Calculated properties

[r²SCAN] tetragonal Rh2Pt6Zn (P42/mnm, #136): reflectance (450 nm) = 68 %, reflectance (550 nm) = 73 %, reflectance (633 nm) = 74 %, reflectance (650 nm) = 74 %
[r²SCAN] Ba4AgIn (P4/mmm): reflectance (450 nm) = 35 %, reflectance (550 nm) = 46 %, reflectance (633 nm) = 52 %, reflectance (650 nm) = 52 %